Calculated properties

compound & system & method & remark & 0 K dissociation energy [eV] \\
\hline
gas-phase dissociation RhCp(CO)(NCMe)⁺ → Rh(CO)(NCMe)⁺ + Cp & NCMe: acetonitrile & ωB97M-V//ωB97X-D3(BJ) & not checked against measurements; a ground state's spin is unsure & 3.43 \\